Computed values

Task: estimate the hybrid DFT (HSE06) result for K6Ti2O7 (P21/c, no. 14).
Answer: magnetic moment 0.00 μB/atom

Task: estimate the DFT (r2SCAN) result for Y4MgCo (F-43m).
Answer: density 4.58 g/cm³, energy above competing phases 19 meV/atom, cohesive energy 3.88 eV/atom and states at Fermi level 0.85 per eV per atom

Q: What does r2SCANh give for BaHgS2 (Pmc21, no. 26) (remark: without LO-TO splitting)?
A: The highest zone-center phonon is 361 cm-1.

Task: estimate the hybrid DFT (HSE06) result for AgIn2AsTe2 (I-4m2).
Answer: computed least direct gap 0.51 eV

Q: What does DFT (r2SCAN) give for Mg3CdS4 (Pmn21, no. 31) (temperature: 300)?
A: The lattice thermal conductivity in its best direction at 300 K by the Boltzmann equation in r2SCAN is 9.47 W/(m K), the mean lattice thermal conductivity with one isotope of each element at 300 K by the Boltzmann equation in r2SCAN is 9.19 W/(m K), the share of the heat-carrying phonons' scattering that is by four-phonon collisions at 300 K by the Boltzmann equation in r2SCAN is 9.3 %, the free path beyond which half of the heat is carried at 300 K by the Boltzmann equation in r2SCAN is 127.1 nm, the lattice thermal conductivity along a at 300 K by the Boltzmann equation in r2SCAN is 9.32 W/(m K) and the lattice thermal conductivity along b at 300 K by the Boltzmann equation in r2SCAN is 7.94 W/(m K).

Task: estimate the r2SCAN0 result for Sr2Hf7O16 (R-3).
Answer: computed band gap 7.28 eV

Task: estimate the DFT (r2SCAN) result for UOsGa3 (Pnma, no. 62).
Answer: computed band gap 0.00 eV

Task: estimate the DFT (r2SCAN) result for Ni2GeSi (P21/m, no. 11).
Answer: formation energy -0.36 eV/atom

Task: estimate the DFT (r2SCAN) result for CaNi6Si4 (P-6m2).
Answer: product of λ and the phonons' mean square energy in r2SCAN, with any correction for spin-orbit coupling 215 meV² and logarithmic mean energy of the phonons that couple in r2SCAN, with any correction for spin-orbit coupling 22.6 meV

Task: estimate the AMSET without the carriers' screening of phonons (r2SCAN's bands fitted to HSE06's, with spin-orbit coupling) result for Cd3ZnSe4 (P-43m, no. 215).
Answer: share of polar phonons in the pure crystal's scattering of electrons at 900 K 95 %, ratio of the best axis's peak power factor with electrons at 900 K by AMSET to the worst axis's at that doping 1.0, peak power factor with electrons at 900 K by AMSET along the best axis 4.6 μW/(cm K²), conductivity with 10¹⁹ electrons per cm³ at 900 K by AMSET 128 S/cm and mobility with 10¹⁹ electrons per cm³ at 900 K by AMSET 80 cm²/(V s)

Q: What does DFT (r2SCAN) give for a Zr6ZnO(1-12) slab (P-1, no. 2)?
A: The surface energy is 1.61 J/m2.

Task: estimate the HSE06, on the structure from r2SCAN+rVV10, of the electrons alone, at long wavelengths result for As2SeS2 (P21/c, no. 14).
Answer: birefringence in HSE06 0.561 and refractive index in HSE06 2.783
Experiment gives As2SeS2 (amorphous) a refractive index of 2.55 (at 1550 nm).